Simulation summary

Al2CGe (#194) | PBEsol (remark: doubtful) | density of states within about 0.2 eV of the Fermi level: 0.114 states/eV per atom